r2SCAN run on Si: the Si(001) surface with 1 As, 2 P and 2 H added, structure b3f18b finished: energy relative to the starting structure = -2.90 eV